Calculated properties

compound, space group, method, result
La4SiAsTe2, P2/m, r2SCAN+rVV10, interband contribution to ε2 at 0.5 eV 0.68; interband contribution to ε2 at 0.75 eV 0.41; interband contribution to ε2 at 1 eV 1.6; interband contribution to ε2 at 1.25 eV 6.0; interband contribution to ε2 at 1.5 eV 7.4; interband contribution to ε2 at 2 eV 5.2
Sr₂NiReO₆, "I4/m, no. 87", r2SCAN+U, interband contribution to ε2 at 0.5 eV 1.6; interband contribution to ε2 at 0.75 eV 0.32; interband contribution to ε2 at 1 eV 0.05; interband contribution to ε2 at 1.25 eV 0.00; interband contribution to ε2 at 1.5 eV 0.00; interband contribution to ε2 at 2 eV 0.01
LaCoRuP₂, "I-4m2, no. 119", r2SCAN, interband contribution to ε2 at 3 eV 9.8; interband contribution to ε2 at 5 eV 9.5
Y₄NiIr₃, "Pmmm, no. 47", r2SCAN, interband contribution to ε2 at 3 eV 9.1; interband contribution to ε2 at 5 eV 11
Ba₂AgZn₃Ga₄, "P-4m2, no. 115", r2SCAN, interband contribution to ε2 at 0.5 eV 58; interband contribution to ε2 at 0.75 eV 30; interband contribution to ε2 at 1 eV 25; interband contribution to ε2 at 1.25 eV 26; interband contribution to ε2 at 1.5 eV 23; interband contribution to ε2 at 2 eV 14
Sc₂Ni₂Bi, "P4/mbm, no. 127", r2SCAN, interband contribution to ε2 at 3 eV 17; interband contribution to ε2 at 5 eV 8.0
La2MgZr, P4/mmm, r2SCAN, interband contribution to ε2 at 3 eV 10; interband contribution to ε2 at 5 eV 4.2
Nb₂FeB₂, "Cmmm, no. 65", r2SCAN, interband contribution to ε2 at 3 eV 18; interband contribution to ε2 at 5 eV 14
Ti₄CrMn₅, "P4/mmm, no. 123", r2SCAN, interband contribution to ε2 at 0.5 eV 62; interband contribution to ε2 at 0.75 eV 37; interband contribution to ε2 at 1 eV 28; interband contribution to ε2 at 1.25 eV 24; interband contribution to ε2 at 1.5 eV 20; interband contribution to ε2 at 2 eV 15
La₂Mg₄IrCu, "Amm2, no. 38", r2SCAN, interband contribution to ε2 at 3 eV 11; interband contribution to ε2 at 5 eV 5.2
CaNiAl₉, "P6₃/mmc, no. 194", r2SCAN, interband contribution to ε2 at 0.5 eV 75; interband contribution to ε2 at 0.75 eV 74; interband contribution to ε2 at 1 eV 57; interband contribution to ε2 at 1.25 eV 61; interband contribution to ε2 at 1.5 eV 49; interband contribution to ε2 at 2 eV 37
CoGe₂, "Cmce, no. 64", r2SCAN, interband contribution to ε2 at 3 eV 18; interband contribution to ε2 at 5 eV 17